Calculated properties

Fe1 H2 Mn1 O4 (No. 9) by r²SCAN+U => mass density 4.37 g/cc, energy above the convex hull of competing phases 20 meV/atom
Cr1 F5 Lu1 (No. 123) by r2SCAN => mass density 3.81 g/cc, energy above the convex hull of competing phases 115 meV/atom, E_coh 5.32 eV/atom
F5 Sn2 Tl1 (No. 143) by r2SCAN => mass density 5.65 g/cc, energy above the convex hull of competing phases 4 meV/atom, E_coh 3.92 eV/atom
Hf2 S6 Zr1 (No. 162) by r²SCAN+rVV10 => mass density 5.25 g/cc, energy above the convex hull of competing phases 0 meV/atom, E_coh 6.00 eV/atom
Ba2 O8 Sr1 V2 (No. 160) by r2SCAN => mass density 4.96 g/cc, energy above the convex hull of competing phases 9 meV/atom, E_coh 6.05 eV/atom
BaTiO3 (P63/mmc) by r²SCAN+rVV10 => mass density 5.77 g/cc, energy above the convex hull of competing phases 40 meV/atom, E_coh 6.59 eV/atom [measured: BaTiO3 (phase not stated): density 5.9 g/cm³ (described as isotropic)]
Br3 Cs1 Cu2 (No. 63) by r²SCAN+rVV10 => mass density 4.96 g/cc, energy above the convex hull of competing phases 1 meV/atom, E_coh 3.18 eV/atom
O3 Pt1 Sr1 (No. 148) by r2SCAN => mass density 7.80 g/cc, energy above the convex hull of competing phases 103 meV/atom, E_coh 4.82 eV/atom
Ba2B6O11 (Pc) by r2SCAN => mass density 4.08 g/cc, energy above the convex hull of competing phases 27 meV/atom, E_coh 6.63 eV/atom
Cs2LiLaBr6 (P-3m1) by r²SCAN+rVV10 => mass density 4.17 g/cc, energy above the convex hull of competing phases 38 meV/atom, E_coh 3.71 eV/atom [measured: Cs2LiLaBr6 (elpasolite, Fm-3m): density 4.2 g/cm³ (single crystal, Ce-doped)]
B3 Co7 Y2 (No. 191) by r2SCAN => mass density 7.48 g/cc, energy above the convex hull of competing phases 44 meV/atom, E_coh 5.30 eV/atom, D(E_F) 0.51 per eV per atom
Al1 Au1 Ba2 Si2 (No. 187) by r2SCAN => mass density 5.54 g/cc, energy above the convex hull of competing phases 40 meV/atom, D(E_F) 0.62 per eV per atom
scheelite EuVO₄ by r2SCAN => mass density 5.99 g/cc, E_coh 6.01 eV/atom
Br3 Cs2 Li1 (No. 119) by r²SCAN+rVV10 => mass density 4.19 g/cc, energy above the convex hull of competing phases 15 meV/atom, E_coh 3.21 eV/atom
Be1 Co3 W2 (No. 63), spin-unpolarized by r2SCAN => mass density 13.53 g/cc, E_coh 5.62 eV/atom, D(E_F) 1.053 per eV per atom
Mo2 N1 (No. 227) by r2SCAN => mass density 9.52 g/cc, E_coh 5.63 eV/atom, D(E_F) 0.57 per eV per atom [measured: Mo2 N1 (cubic, Fm-3m): density 9.46 g/cm³ (298 K)]
As2 Ti1 (No. 129) by r2SCAN => mass density 6.42 g/cc, energy above the convex hull of competing phases 75 meV/atom, E_coh 4.11 eV/atom, D(E_F) 0.42 per eV per atom
O1 Te2 V2 (No. 139) by r²SCAN+rVV10 => mass density 5.81 g/cc, energy above the convex hull of competing phases 38 meV/atom, E_coh 4.80 eV/atom, D(E_F) 0.50 per eV per atom
AgBa2IO6 (I4/m) by r²SCAN+rVV10 => mass density 6.71 g/cc, energy above the convex hull of competing phases -24 meV/atom, E_coh 4.35 eV/atom
CoGeF8 (P-43m) by r²SCAN+U => mass density 3.00 g/cc, energy above the convex hull of competing phases 38 meV/atom
Br6 Cr1 Ru1 (No. 13) by r²SCAN+U+rVV10 => mass density 4.94 g/cc
Na1 Nb3 Se6 (No. 189) by r²SCAN+rVV10 => mass density 5.37 g/cc, energy above the convex hull of competing phases 7 meV/atom, E_coh 4.87 eV/atom, D(E_F) 0.68 per eV per atom
Na3TmPb2Bi2 (Fmmm) by PBE => mass density 7.82 g/cc, energy above the convex hull of competing phases 87 meV/atom, D(E_F) 0.40 per eV per atom
Na5Pu3O12 (R3) by r2SCAN => mass density 6.23 g/cc, energy above the convex hull of competing phases 15 meV/atom, E_coh 4.88 eV/atom